[PBEsol ΔSCF on r2SCAN geometries] MgO (space group Fm-3m), Ti on Mg's site, charge +2, atom: Mg with 6 O at 2.05 to 2.15 Å, 3.0 Å from the defect (remark: such values missed their lab check, which had only other elements; the frozen core may make Mg's shifts 10 to 20% too large): Mg 2p core-level shift relative to the perfect crystal = 0.81 eV